First-principles data

Ti2VGa3 intermetallic (Immm, orthorhombic)
functional: r2SCAN + SOC
magnetic anisotropy constant: 0.0082 MJ/m³
magnetic anisotropy energy: 0.0048 meV per magnetic atom

Ti2V3Al2 intermetallic (C2/m, monoclinic)
functional: r2SCAN + SOC
magnetic anisotropy constant: 0.065 MJ/m³
magnetic anisotropy energy: 0.015 meV per magnetic atom

Fe3RhPd4 intermetallic (Pmma, orthorhombic)
functional: r2SCAN + SOC
magnetic anisotropy constant: 0.51 MJ/m³
magnetic anisotropy energy: 0.12 meV per magnetic atom
magnetic anisotropy field: 1.0 T
magnetic hardness parameter: 0.64
bound on the energy product: 305 kJ/m³

VPd9Au2 (P4/mmm)
functional: r2SCAN + SOC
magnetic anisotropy constant: 0.096 MJ/m³
magnetic anisotropy energy: 0.11 meV per magnetic atom

Ti2VRh intermetallic (P4/mmm, tetragonal)
functional: r2SCAN + SOC
magnetic anisotropy constant: -0.12 MJ/m³
magnetic anisotropy energy: -0.046 meV per magnetic atom

HfFe4Al8 intermetallic (I4/mmm, tetragonal)
functional: r2SCAN + SOC
magnetic anisotropy constant: -0.15 MJ/m³
magnetic anisotropy energy: -0.043 meV per magnetic atom

CrHfTe4 (chromium hafnium telluride) (P2/m, monoclinic)
functional: r2SCAN + SOC
magnetic anisotropy constant: 0.0037 MJ/m³
magnetic anisotropy energy: 0.0039 meV per magnetic atom

Heusler Fe2MnSi
functional: r2SCAN + SOC
magnetic anisotropy constant: 0.85 MJ/m³
magnetic anisotropy energy: 0.077 meV per magnetic atom

Fe2Ni6Pt (C2/m)
functional: r2SCAN + SOC
magnetic anisotropy constant: 0.38 MJ/m³
magnetic anisotropy energy: 0.031 meV per magnetic atom

Ni6ZnAl intermetallic (P-6m2, hexagonal)
functional: r2SCAN + SOC
magnetic anisotropy constant: -0.36 MJ/m³
magnetic anisotropy energy: -0.033 meV per magnetic atom

Mn2CoGe (P4/mmm)
functional: r2SCAN + SOC
magnetic anisotropy constant: 0.052 MJ/m³
magnetic anisotropy energy: 0.0058 meV per magnetic atom
magnetic anisotropy field: 0.068 T
magnetic hardness parameter: 0.13
bound on the energy product: 101 kJ/m³

Ti3VRh2 intermetallic (P4/mmm, tetragonal)
functional: r2SCAN + SOC
magnetic anisotropy constant: 0.0067 MJ/m³
magnetic anisotropy energy: 0.0037 meV per magnetic atom

MnNi5Al4 intermetallic (P4/mmm, tetragonal)
functional: r2SCAN + SOC
magnetic anisotropy constant: -0.41 MJ/m³
magnetic anisotropy energy: -0.10 meV per magnetic atom

HfTa4Fe5 intermetallic (P4/mmm, tetragonal)
functional: r2SCAN + SOC
magnetic anisotropy constant: 2.08 MJ/m³
magnetic anisotropy energy: 0.38 meV per magnetic atom
magnetic anisotropy field: 16 T
magnetic hardness parameter: 4.87
bound on the energy product: 22 kJ/m³

TaCr3Ga2C2 (tantalum chromium gallium carbide) (P3m1, trigonal)
functional: r2SCAN + SOC
magnetic anisotropy constant: -1.13 MJ/m³
magnetic anisotropy energy: -0.24 meV per magnetic atom

FeNi12As3 (iron nickel arsenide) (P4/mmm, tetragonal)
functional: r2SCAN + SOC
magnetic anisotropy constant: -0.45 MJ/m³
magnetic anisotropy energy: -0.083 meV per magnetic atom

V14FeRu (P4/mmm)
functional: r2SCAN + SOC
magnetic anisotropy constant: -0.087 MJ/m³
magnetic anisotropy energy: -0.038 meV per magnetic atom

La3Co7B2 (lanthanum cobalt boride) (C2/m, monoclinic)
functional: r2SCAN + SOC
magnetic anisotropy constant: 0.11 MJ/m³
magnetic anisotropy energy: 0.016 meV per magnetic atom
magnetic anisotropy field: 1.1 T
magnetic hardness parameter: 1.56
bound on the energy product: 11 kJ/m³

TiVCrFe (P4mm)
functional: r2SCAN + SOC
magnetic anisotropy constant: 0.046 MJ/m³
magnetic anisotropy energy: 0.0051 meV per magnetic atom
magnetic anisotropy field: 0.43 T
magnetic hardness parameter: 0.90
bound on the energy product: 14 kJ/m³

LaNiRuP2 (lanthanum nickel ruthenium phosphide) (I-4m2, tetragonal)
functional: r2SCAN + SOC
magnetic anisotropy constant: -0.23 MJ/m³
magnetic anisotropy energy: -0.060 meV per magnetic atom

CrNi6Ag intermetallic (P4/mmm, tetragonal)
functional: r2SCAN + SOC
magnetic anisotropy constant: 0.11 MJ/m³
magnetic anisotropy energy: 0.030 meV per magnetic atom
magnetic anisotropy field: 0.88 T
magnetic hardness parameter: 1.21
bound on the energy product: 18 kJ/m³

C14 Ni3SiW2
functional: r2SCAN + SOC
magnetic anisotropy constant: -1.18 MJ/m³
magnetic anisotropy energy: -0.18 meV per magnetic atom

VFe2Ni intermetallic (P4/mmm, tetragonal)
functional: r2SCAN + SOC
magnetic anisotropy constant: 0.69 MJ/m³
magnetic anisotropy energy: 0.067 meV per magnetic atom
magnetic anisotropy field: 2.4 T
magnetic hardness parameter: 1.30
bound on the energy product: 102 kJ/m³

VFe2Co intermetallic (P4/mmm, tetragonal)
functional: r2SCAN + SOC
magnetic anisotropy constant: 0.12 MJ/m³
magnetic anisotropy energy: 0.0091 meV per magnetic atom
magnetic anisotropy field: 0.25 T
bound on the energy product: 194 kJ/m³